{"formula": "InF3(01-12)", "case": "top In atom (originally bonded to 6 F) carrying 3 dmae (the surface has 3 F fewer; dmae = 2-dimethylaminoethoxide), 1.17 nm² cell", "xc": "r2SCAN+rVV10", "remark": "crowded by its periodic images", "net Bader charge on the In atom [e]": 2.14, "sum of the Bader charges of the ligands [e]": -1.63, "outward movement of the In atom [angstrom]": 0.10, "bond length from the In atom to its nearest bonded surface atom [angstrom]": 2.08, "number of surface bonds retained by the In atom": 3}